Computed values

When Pt2RhRuFe2 in P4mm (1 + 1 superlattice) is calculated with GGA-PBEsol (remark: not the ground state), the volume is 13.2 Å³ per atom. When Al5Co6Ge in Cmmm is calculated with v2-sregTM, the net moment is 0.16 μB per atom.